Simulation summary

Formula; Space group; Theory; Lightness (L*); Redness (a*); Colour coordinate b*; CIELAB chroma
intermetallic Cr₃Al; #223; r2SCAN; 75; -2; -1; 2
sodium lithium arsenide Na₂LiAs₂; #12; r2SCAN; 54; -7; 3; 7
cerium niobium tungsten nitride Ce₂NbWN₆; #14; r2SCAN; 71; -1; 6; 6
calcium nickel silicide CaNi₂Si; #63; r2SCAN; 78; -2; 5; 5
strontium platinum gallium germanide SrPtGa₂Ge; #44; r2SCAN; 78; 0.00; -1; 1
intermetallic Sc₃Mg₂Al; #123; r2SCAN; 81; -2; 2; 2
Pt4AlSi; P4/mmm; r2SCAN; 85; -4; 6; 7
Sc₄CSeS₂; #10; r2SCAN; 58; -7; -5; 8
strontium palladium silicide SrPdSi; #14; r2SCAN; 77; -1; 6; 6
intermetallic MgFeGa; #129; r2SCAN; 77; 3; 5; 5
intermetallic Ti₂Pd₂Au; #63; r2SCAN; 75; -1; 2; 2
La₄GaTeS₂; #10; r²SCAN+rVV10; 63; 4; 11; 12
intermetallic Mg₃Au₂Ga; #123; r2SCAN; 95; -2; 5; 5
intermetallic Ca₂Ni₃Zn; #194; r2SCAN; 79; 6; 2; 6
intermetallic Au₅In₄; #12; r2SCAN; 89; 0.00; 3; 3
intermetallic La₂Ru; #136; r2SCAN; 78; -1; 2; 2